DFT results

[PBEsol on r²SCAN geometries] substitutional rhodium on an zirconium site in a-Ni50Zr50, mean over sites (remark: not checked against measurements; a learned potential made the glass; only 1 site gave a value; sites were chosen for an easy hop of the host's atom): attractive interaction energy with a neighbouring Zr vacancy (negative if repulsive) = -0.26 eV, vacancy exchange barrier with a neighboring Zr vacancy = 0.74 eV
[RPBE on r²SCAN geometries] substitutional rhodium on an zirconium site in a-Ru50Zr50, mean over sites (remark: not checked against measurements; a learned potential made the glass; only 1 site gave a value; sites were chosen for an easy hop of the host's atom): attractive interaction energy with a neighbouring Zr vacancy (negative if repulsive) = -0.02 eV
[DFT (r2SCAN)] substitutional copper on an zirconium site in a-Ru50Zr50, mean over sites (remark: not checked against measurements; a learned potential made the glass; only 1 site gave a value; sites were chosen for an easy hop of the host's atom): attractive interaction energy with a neighbouring Zr vacancy (negative if repulsive) = -0.17 eV, vacancy exchange barrier with a neighboring Zr vacancy = 0.32 eV
[RPBE on r²SCAN geometries] Ru on Zr's site in amorphous ZrB2, mean over sites (remark: not checked against measurements; a learned potential made the glass; sites were chosen for an easy hop of the host's atom): attractive interaction energy with a neighbouring Zr vacancy (negative if repulsive) = 0.08 eV, vacancy exchange barrier with a neighboring Zr vacancy = 1.70 eV, vacancy-mechanism activation energy referenced to Zr self-diffusion, ΔE_m − E_b with E_b positive for attraction = 0.30 eV